Calculated properties

YScInN$_{3}$ (11$\bar{2}$0) [P3m1], 10.1 Å thick film | DFT-PBE | ionization potential: 3.68 eV